* CrZrTiO6 (P42nm, No. 102): r2SCAN+U local magnetic moment on Cr 1.77 Bohr magnetons, local magnetic moment on Ti 0.04 Bohr magnetons
* VCo5Ga2 (I4/mmm, No. 139): DFT-r2SCAN local magnetic moment on V 0.10 Bohr magnetons, local magnetic moment on Ga -0.03 Bohr magnetons
* Y2Nb4Ga3C3 (C2/c, No. 15): DFT-r2SCAN local magnetic moment on Y 0.04 Bohr magnetons
* TiNb2S4 (C2/m, No. 12): DFT-r2SCAN local magnetic moment on Ti 0.78 Bohr magnetons
* Eu2Pt2O7 (Fd-3m): DFT-r2SCAN local magnetic moment on Eu 5.94 Bohr magnetons
* NaNiNpS3 (Cmcm, No. 63): DFT-r2SCAN local magnetic moment on Ni -0.99 Bohr magnetons, local magnetic moment on Np 3.15 Bohr magnetons
* Sc2Mg2InGa (P-6m2, No. 187): DFT-r2SCAN local magnetic moment on Sc 0.07 Bohr magnetons
* Pb3MnCl8 (C222): r2SCAN+U+rVV10 local magnetic moment on Mn 4.50 Bohr magnetons